Simulation summary

| Crystal | Method | Remark | Work function of the metal surface exposed by separating the interface [eV] | Unrelaxed W$_{sep}$ [J m⁻²] |
|---|---|---|---|---|
| crystalline Zr3TaN4 on amorphous Al2O3 with 2 O/nm² between them | DFT-r2SCAN | a learned potential made the glass | 4.674 | 3.370 |